First-principles data

Within GW (G0W0 from PBE), the indium gallium selenide In₃GaSe₄ in P1 is found to have a calculated band gap of 1.33 eV. Within PBEsol, cesium hexaiodostannate double perovskite is found to have a lattice constant a of 11.55 Å, a density of 4.943 g/cm³, a mean distance to the nearest neighbour of 3.141 Å and a mean distance from Cs to its 12 nearest neighbours of 4.083 Å. In experiments on Cs2SnI6 (Fm-3m), a = 11.628 Å (cubic, powder, 298 K, XRD Rietveld refinement). Within PBEsol, intermetallic ScTaRuFe(110) surface in P4mm (6.6 Å film) is found to have a net magnetic moment of 0.16 μB per atom. A Bi-on-Se substitution in ZrTiS₃Se in P3m1 (1 in 4) was studied in rev-vdW-DF2, where its density of states within about 0.4 eV of the Fermi level equals 0.427 states/eV per atom.